cubic In<sub>2</sub>MgSr (space group Fm-3m, cubic); mBEEF; calculated band gap E<sub>g</sub>: 0.00 eV